Computed values

compound; space group; system; method; remark; result; expt.
BaSr2(PO4)2; R-3m; -; r²SCAN; -; E_form -3.15 eV atom⁻¹; -
Rb2CdGeTe4; No. 121; -; r2SCAN+rVV10; -; calculated band-gap energy 0.85 eV; -
ScNi3Si2; C2/m; -; r²SCAN; the magnetic order is undecided; net spin moment 0.04 Bohr magnetons per atom; -
CaW2O7; No. 36; -; G0W0 with spin-orbit coupling; -; calculated band-gap energy 3.17 eV; -
S (sulphur); No. 154; -; r2SCAN+rVV10; -; "volumetric mass density 2.24 g/cm³; energy above the lowest-energy combination of other phases 22 meV per atom; cohesive energy per atom 3.03 eV atom⁻¹"; S (Fddd): density = 2 g/cm³ (293 K), cohesive energy = 279 kJ/mol, or 2.89 eV per atom (enthalpy of atomization)
Cs2Ni3F8; C2/m; -; r2SCAN+U; -; "volumetric mass density 4.43 g/cm³; energy above the lowest-energy combination of other phases 50 meV per atom"; -
BeGaPSe; No. 160; -; AFQMC on cohesion (against r2SCAN); -; AFQMC correction to the cohesive energy 0.06 eV atom⁻¹; -
CaSc2O4 (calcium scandate); No. 62; -; r²SCAN; -; E_form -3.69 eV atom⁻¹; -
SrCa4O5; No. 166; -; HSE06; -; calculated minimum direct band gap 5.41 eV; -
NbCrAl; Amm2; -; r²SCAN; -; E_form -0.16 eV atom⁻¹; -
HfNiGa; No. 189; -; r²SCAN; -; E_form -0.67 eV atom⁻¹; -
Al2AsP; No. 115; -; diffusion Monte Carlo on cohesion (with LDA's fixed nodes, against r2SCAN+rVV10); -; DMC correction to the cohesive energy -0.18 eV atom⁻¹; -
Heusler Fe2MnSi (331); -; -; r²SCAN; -; surface energy γ 2.50 J/m²; -
Mg2SeS; No. 115; -; r²SCAN; -; calculated band-gap energy 3.47 eV; -
Rb2S; Pnma; -; HSE06; -; calculated band-gap energy 3.01 eV; -
Ba3Sr3Bi2N2; No. 194; -; G0W0 with the Wannier-Mott model (from r2SCAN); with the binding by the Wannier-Mott model; calculated optical band gap (G0W0-BSE) 1.48 eV; -
Hf2Co; I4/mcm; -; PBEsol+DMFT at 600 K with a fixed double counting, paramagnetic; -; "DMFT-calculated electronic gap of the paramagnet 0.0 eV; m*/m_band (DMFT) 1.11; DMFT electronic specific heat coefficient per formula unit 8.6 mJ/(mol K²); maximum instantaneous local moment along a single axis (DMFT) 1.43 Bohr magnetons; largest long-lived local moment along one axis in paramagnetic DMFT 0.15 Bohr magnetons"; Hf2Co (E9_3, Fd-3m): band gap = 0 eV (a metal, no gap)
Ge2TeSe; No. 166; -; G0W0 from r2SCAN (with r2SCAN's spin-orbit coupling added); -; "smallest direct bandgap in single-shot GW (G₀W₀) with spin–orbit effects 0.38 eV; calculated difference between the direct and fundamental band gaps (G0W0+SOC) 0.02 eV"; -
LiFeAlH6; No. 173; -; r²SCAN; -; compression modulus 49 GPa; -
NiRu3Ga4 (111); No. 47; non-spin-polarized; r²SCAN; -; E_vac − E_F 4.66 eV; -
Cd5Te4Se; No. 160; -; r2SCAN+rVV10; -; average volume per atom 33.3 Å3/atom; -
Cs2MoS4 (cesium tetrathiomolybdate); No. 62; -; r2SCAN+rVV10; -; compression modulus 17 GPa; -
Ba3P14; No. 14; -; r²SCAN; -; "modulus of rigidity 13 GPa; modulus of elasticity 33 GPa"; -
Ti2TaGe2 (201); No. 127; -; r²SCAN; -; surface energy γ 2.02 J/m²; -